Compound & Case & Method & Ir-S distance [Å] \\
\hline
gaseous IrS⁺ & quintet, cation of: iridium monosulfide & ωB97X-D3(BJ) & 2.077 \\